{"compound": "PuCr₂Ba₃O₉", "space_group": "P-3m1", "method": "r2SCAN+U", "average volume per atom [A^3/atom]": 13.5}
{"compound": "GaMnCl₅", "space_group": "C2/c", "method": "r2SCAN+U+rVV10 shifted to the HSE06 gap", "refractive index at 589 nm for light polarized at 16° to a": 1.78, "refractive index along the b axis at 589 nm": 1.79, "refractive index (589 nm, 12° from c)": 1.83}
{"compound": "Bi₂Ge₃S₆", "space_group": "C2/m", "method": "r²SCAN", "electron m* (∥ b) [m_0]": 0.42, "electron effective mass at 16° from the a axis [m_0]": 0.44, "electron effective mass at 16° from the normal to the ab plane [m_0]": 1.1}
{"compound": "TaPuBa₂O₆", "space_group": "C2/m", "method": "r2SCAN+U", "average Bader charge of Ba [e]": 1.58, "average Bader charge of Pu [e]": 2.08, "average Bader charge of Ta [e]": 2.99, "average Bader charge of O [e]": -1.37}
{"compound": "Fr2KSbBr6", "space_group": "Fm-3m", "method": "r2SCAN+rVV10", "K 3p orbital occupancy per atom": 6.0, "occupied K 3p band center relative to the valence band maximum [eV]": -12.44, "Sb 5s orbital occupancy per atom": 2.0, "occupied Sb 5s band center relative to the valence band maximum [eV]": -7.26, "Sb 5p orbital occupancy per atom": 2.1, "Br 4p orbital occupancy per atom": 5.6}
{"compound": "Sc₆As₅S", "space_group": "C2/m", "method": "r²SCAN", "G-modulus [GPa]": 65.1, "E-modulus [GPa]": 159, "transverse contraction ratio": 0.22, "density ρ [g/cm³]": 4.67, "bulk modulus of elasticity [GPa]": 93.9, "elastic anisotropy (universal index)": 0.29}
{"compound": "Ca2SbS", "space_group": "R-3m", "method": "r2SCAN+rVV10", "CIE 1976 lightness": 65, "a* value": 19, "CIELAB b* (+ yellow, − blue)": 31, "chroma (C*ab)": 36}
{"compound": "double perovskite IrMgLa₂O₆", "method": "r2SCAN shifted to the HSE06 gap", "zero-frequency electronic refractive index": 2.50, "electronic part of the relative permittivity (εel)": 6.23, "RI at 589 nm": 0.96, "zero-frequency electronic birefringence Δn(0)": 0.191, "589 nm birefringence": 0.660, "absorption threshold for vertical transitions at α = 1 μm⁻¹ [eV]": 1.44}
{"compound": "AuAg₂Ca₃", "space_group": "P4/mmm", "method": "r²SCAN", "mean imaginary part of the interband dielectric function from 800 to 2500 nm": 4.6}
{"compound": "GaNd₃O₆", "space_group": "Cmc2₁", "method": "r²SCAN", "effective hole mass along the crystallographic c axis [m_0]": 0.96, "hole effective mass along the b axis [m_0]": 7.7, "m*h,a [m_0]": 11}
{"compound": "Pt₅TiAs", "space_group": "P4/mmm", "method": "r²SCAN", "size of the As NMR quadrupolar coupling CQ [MHz]": 15.1, "As NQR frequency ν_NQR (highest line) [MHz]": 7.56}
{"compound": "LaMg4Zn2", "space_group": "Cmmm", "method": "r²SCAN", "elastic modulus c11 [GPa]": 57.1, "elastic modulus c12 [GPa]": 50.7, "elastic modulus c13 [GPa]": 42.3, "elastic modulus c22 [GPa]": 56.0, "elastic modulus c23 [GPa]": 33.2, "elastic modulus c33 [GPa]": 74.2}
{"compound": "Bi₂ZnBa₂", "space_group": "Ibam", "method": "r2SCAN+rVV10", "elastic modulus c44 [GPa]": 10.5, "elastic modulus c55 [GPa]": 16.5, "elastic modulus c66 [GPa]": 13.8}
{"compound": "Sn₂Ga₃RuY₃", "space_group": "P-62m", "method": "r²SCAN", "ρ × λ (worst axis) [×10⁻¹⁶ Ω m²]": 77.0}
{"compound": "BiMg₂K₂Sb", "space_group": "P4mm", "method": "r2SCAN shifted to the HSE06 gap with spin–orbit coupling", "refractive index at 589 nm (E ⊥ c)": 3.57, "refractive index for 589 nm light polarised parallel to the c-axis": 3.39}
{"compound": "Ni₉WSc₂", "space_group": "P4/mmm", "method": "r²SCAN", "remark": "metallic, and in good metals electrons carry most of the heat", "Pugh's ductility index (B/G)": 2.05, "longitudinal sound velocity [km/s]": 5.83, "transverse wave speed cT [km/s]": 3.17, "Debye velocity [km/s]": 3.54, "θ_Debye [K]": 458, "theoretical minimum κL [W m-1 K-1]": 1.3}
{"compound": "Pt₃Nb₂Ta", "space_group": "Pmma", "method": "r²SCAN", "elastic modulus c11 [GPa]": 467, "elastic modulus c12 [GPa]": 123, "elastic modulus c13 [GPa]": 166, "elastic modulus c22 [GPa]": 484, "elastic modulus c23 [GPa]": 147, "elastic modulus c33 [GPa]": 456}
{"compound": "Pt₃Ni", "space_group": "Cmmm", "method": "r²SCAN", "fractional change in magnetic moment per fractional change in volume": 1.29, "bulk modulus of elasticity [GPa]": 242}
{"compound": "YRuZn2", "space_group": "Pnma", "method": "r²SCAN", "Fermi-level DOS projected onto Y 4d orbitals (per eV per Y atom)": 0.64, "Fermi-level DOS projected onto Ru 4d orbitals (per eV per Ru atom)": 0.73, "Fermi-level DOS projected onto Zn 3d orbitals (per eV per Zn atom)": 0.018}
{"compound": "GaZnNi₄", "space_group": "C2/m", "method": "r²SCAN", "reflectivity at 450 nm [%]": 47, "reflectivity at 550 nm [%]": 53, "reflectivity at 633 nm [%]": 59, "reflectivity at 650 nm [%]": 60}
{"compound": "IrRh₃Ca₂", "space_group": "R-3m", "method": "r²SCAN", "average volume per atom [A^3/atom]": 17.6}
{"compound": "BiAu₂Sr₅", "space_group": "I4/mcm", "method": "r²SCAN", "bulk modulus B [GPa]": 30}
{"compound": "Al₂Ga₂ScLa", "space_group": "P-3m1", "method": "r²SCAN", "Fermi-level DOS projected onto La 5d orbitals (per eV per La atom)": 0.75, "Fermi-level DOS projected onto La 4f orbitals (per eV per La atom)": 0.13, "Fermi-level DOS projected onto Sc 3d orbitals (per eV per Sc atom)": 1.00, "Fermi-level DOS projected onto Ga 4s orbitals (per eV per Ga atom)": 0.039, "Fermi-level DOS projected onto Ga 4p orbitals (per eV per Ga atom)": 0.24, "Fermi-level DOS projected onto Al 3p orbitals (per eV per Al atom)": 0.28}
{"compound": "GaCoMg", "space_group": "Imma", "method": "r²SCAN", "G-modulus [GPa]": 71.1, "E-modulus [GPa]": 174, "transverse contraction ratio": 0.22, "density ρ [g/cm³]": 5.79, "bulk modulus of elasticity [GPa]": 104, "elastic anisotropy (universal index)": 0.27}